First-principles data

transition-state theory on r2SCAN+rVV10 run on non-crystalline Si₃N₄ with 4.3 surface NH₂ and 4.3 surface NH per square nanometer, reaction N-H* + Ru(tmm)(CO)3 → N-Ru(CO)3(tmm·H)* (Ru(tmm)(CO)3 = tricarbonyl(trimethylenemethane)ruthenium) at a full inhibitor layer of trichloro(propyl)silane (bound by Si(nPr)Cl3 + H* → SiC3H7Cl2* + HCl; 2.6 per nm²), 10 Pa gas pressure, 1.16 nm² cell (remark: not checked against measurements; a higher saddle may lie on the way; from a constrained structure, not a true saddle; its edge-sharing tetrahedra may be unusually reactive; one patch of a glass that a learned potential made; the product can fall back, so it assumes a further step that takes 1 s; the slab has a lower form; with estimated vibrations) finished: log10(net TOF / s⁻¹) at 150 °C, without competing reactions = -39.3, log10(net TOF / s⁻¹) at 250 °C, without competing reactions = -34.4, log10(net TOF / s⁻¹) at 350 °C, without competing reactions = -31.0
transition-state theory on optB88-vdW//r2SCAN+rVV10 run on non-crystalline Ta₂O₅ with 4.7 surface OH groups per square nanometer, reaction O-H* + MoO2Cl2 → O-MoOCl2(OH)* at a full inhibitor layer of aniline (bound by aniline + OH* → C6H6N* + H2O; 3.9 per nm²), less one molecule per cell,, 10 Pa gas pressure, 1.27 nm² cell (remark: not checked against measurements; an unconfirmed saddle; one patch of a glass that a learned potential made; the product can fall back, so it assumes a further step that takes 1 s; the slab has a lower form; with estimated vibrations) finished: log10(net TOF / s⁻¹) at 250 °C, without competing reactions = -6.5, log10(net TOF / s⁻¹) at 400 °C, without competing reactions = -8.1, log10(net TOF / s⁻¹) at 550 °C, without competing reactions = -9.2
transition-state theory on r2SCAN+rVV10 run on Mo (110), bare, reaction MoOF4 → MoF4* + O* at a full inhibitor layer of aniline (bound by aniline → C6H6N* + ½ H2; 2.6 per nm²), 10 Pa gas pressure, 1.54 nm² cell (remark: not checked against measurements; an unconfirmed saddle; each molecule is taken to wait as the bound ion; the adsorbed precursor is ionized, so this holds only at about one per cell; the product can fall back, so it assumes a further step that takes 1 s; with estimated vibrations) finished: log10(net TOF / s⁻¹) at 250 °C, without competing reactions = -3.7, log10(net TOF / s⁻¹) at 400 °C, without competing reactions = -3.2, log10(net TOF / s⁻¹) at 550 °C, without competing reactions = -4.3
transition-state theory on r2SCAN+rVV10 run on bare Cu(111), reaction Ru(tmm)(CO)3 → Ru(CO)3* + tmm* (Ru(tmm)(CO)3 = tricarbonyl(trimethylenemethane)ruthenium) at a full inhibitor layer of hexanethiol (bound by HexSH → C6H13S* + ½ H2; 6.1 per nm²), less one molecule per cell,, 1.48 nm² cell, gas at 10 Pa (remark: not checked against measurements; a surface atom is drawn up, over an unknown barrier; from a constrained structure, not a true saddle; the final products' energy is unknown; with estimated vibrations) finished: log10(net TOF / s⁻¹) at 150 °C, without competing reactions = -41.0, log10(net TOF / s⁻¹) at 250 °C, without competing reactions = -33.2, log10(net TOF / s⁻¹) at 350 °C, without competing reactions = -27.9
transition-state theory on optB88-vdW//r2SCAN+rVV10 run on amorphous Al2O3 with 7.2 OH per nm², reaction GaMe3 → GaMe2* + Me* (GaMe3 = trimethylgallium), 1.11 nm² cell, gas at 10 Pa (remark: r2SCAN+rVV10 missed its lab check on sticking probabilities; includes a surface proton's move; one patch of a glass that a learned potential made; other bonds change too; the product can fall back, so it assumes a further step that takes 1 s; the slab has a lower form; with estimated vibrations) finished: log10(net TOF / s⁻¹) at 150 °C, without competing reactions = -7.2, log10(net TOF / s⁻¹) at 250 °C, without competing reactions = -8.4, log10(net TOF / s⁻¹) at 350 °C, without competing reactions = -9.4, log10(net TOF / s⁻¹) at 450 °C, without competing reactions = -10.1
transition-state theory on r2SCAN+rVV10 run on bare W(110), reaction [C2H3O2]* + WCl5 → Cl* + [C2H3O2]WCl4* at a full inhibitor layer of acetic acid (bound by AcOH → C2H3O2* + ½ H2; 7.4 per nm²), 1.48 nm² cell, gas at 10 Pa (remark: not checked against measurements; from a constrained structure, not a true saddle; the adsorbed precursor is ionized, so this holds only at about one per cell; the final products' energy is unknown; with estimated vibrations) finished: log10(net TOF / s⁻¹) at 250 °C, without competing reactions = -27.8, log10(net TOF / s⁻¹) at 400 °C, without competing reactions = -21.7, log10(net TOF / s⁻¹) at 550 °C, without competing reactions = -17.9
transition-state theory on r2SCAN+rVV10 run on hydroxylated m-ZrO₂(-111) with 4.5 × 10¹⁴ bridging OH/cm², reaction O-H* + Zr(NMe2)4 → O-Zr(NMe2)3* + HNMe2 (Zr(NMe2)4 = tetrakis(dimethylamido)zirconium) at a full inhibitor layer of bis(dimethylamino)dimethylsilane (bound by SiMe2(NMe2)2 + H* → SiC4H12N* + C2H7N; 2.3 per nm²), 10 Pa gas pressure, 1.33 nm² cell (remark: not checked against measurements; from a constrained structure, not a true saddle; the final products' energy is unknown; the reference layer relaxed to a lower form; with estimated vibrations) finished: log10(net TOF / s⁻¹) at 150 °C, without competing reactions = -61.7, log10(net TOF / s⁻¹) at 250 °C, without competing reactions = -51.5, log10(net TOF / s⁻¹) at 350 °C, without competing reactions = -44.5
transition-state theory on HSE06-D3(BJ)//r2SCAN+rVV10 run on non-crystalline SiO₂ with 4.1 surface OH groups per square nanometer, reaction O-H* + AlMe2(OiPr) → O-AlMe(OiPr)* + CH4 (AlMe2(OiPr) = isopropoxodimethylaluminium) at a full inhibitor layer of acetic acid (bound by AcOH + OH* → C2H3O2* + H2O; 3.4 per nm²), 10 Pa gas pressure, 1.45 nm² cell (remark: not checked against measurements; an unconfirmed saddle; one patch of a glass that a learned potential made; the separated products may be too high; the slab has a lower form; with estimated vibrations) finished: log10(net TOF / s⁻¹) at 150 °C, without competing reactions = -0.8, log10(net TOF / s⁻¹) at 250 °C, without competing reactions = -1.0, log10(net TOF / s⁻¹) at 350 °C, without competing reactions = -1.2
transition-state theory on r2SCAN+rVV10 run on clean (100)-oriented TiN surface, reaction Ru(C6H6)(chd) → Ru(chd)* + C6H6* (Ru(C6H6)(chd) = (benzene)(1,3-cyclohexadiene)ruthenium) at a full inhibitor layer of acetylacetone (enol) (bound by Hacac → C5H7O2* + ½ H2; 3.4 per nm²), less one molecule per cell,, 10 Pa gas pressure, 1.78 nm² cell (remark: not checked against measurements; a by-product's leaving isn't counted; from a constrained structure, not a true saddle; its electronic state is in doubt; the product can fall back, so it assumes a further step that takes 1 s; with estimated vibrations) finished: log10(net TOF / s⁻¹) at 150 °C, without competing reactions = -16.6, log10(net TOF / s⁻¹) at 250 °C, without competing reactions = -15.9, log10(net TOF / s⁻¹) at 350 °C, without competing reactions = -15.3
transition-state theory on rev-vdW-DF2//r2SCAN+rVV10 run on non-crystalline HfO₂ with 6.7 surface OH groups per square nanometer, reaction [C4H9S]* + Ru(EtCp)2 → EtCp* + [C4H9S]Ru(EtCp) (Ru(EtCp)2 = bis(ethylcyclopentadienyl)ruthenium) at a full inhibitor layer of butanethiol (bound by BuSH + OH* → C4H9S* + H2O; 3.3 per nm²), less one molecule per cell,, 10 Pa gas pressure, 1.19 nm² cell (remark: not checked against measurements; a lower path may exist; from a constrained structure, not a true saddle; one patch of a glass that a learned potential made; the constraint may raise the top; the separated products may be too high; the true top may be higher; with estimated vibrations) finished: log10(net TOF / s⁻¹) at 150 °C, without competing reactions = -38.2, log10(net TOF / s⁻¹) at 250 °C, without competing reactions = -31.2, log10(net TOF / s⁻¹) at 350 °C, without competing reactions = -26.5
transition-state theory on r2SCAN+rVV10 run on Si(100)-(2×1), with one H on each dimer atom, reaction Si-H* + Ru(cymene)(chd) → Si-Ru(cymene)(chd·H)* (Ru(cymene)(chd) = (1,3-cyclohexadiene)(p-cymene)ruthenium), 1.18 nm² cell, gas at 10 Pa (remark: this method missed its lab check on sticking probabilities; a lower path may exist; crowded by its periodic images; the path runs on past a lower product; the product can fall back, so it assumes a further step that takes 1 s; the saddle covers only part of the step; with estimated vibrations) finished: log10(net TOF / s⁻¹) at 150 °C, without competing reactions = -10.5, log10(net TOF / s⁻¹) at 250 °C, without competing reactions = -8.8, log10(net TOF / s⁻¹) at 350 °C, without competing reactions = -8.7, log10(net TOF / s⁻¹) at 450 °C, without competing reactions = -9.4
transition-state theory on optB88-vdW//r2SCAN+rVV10 run on Ru (0001), bare, reaction C3H7O* → C3H6O + H* at a full inhibitor layer of isopropanol (bound by iPrOH → C3H7O* + ½ H2; 3.8 per nm²), surface cell area 1.57 nm² (remark: r2SCAN+rVV10 missed its lab check on layers' densities and losses; a higher saddle may lie on the way; the loss may only thin the layer) finished: log10(net TOF / s⁻¹) at 150 °C, without competing reactions = 4.2, log10(net TOF / s⁻¹) at 250 °C, without competing reactions = 5.9, log10(net TOF / s⁻¹) at 350 °C, without competing reactions = 7.1, log10(net TOF / s⁻¹) at 450 °C, without competing reactions = 8.0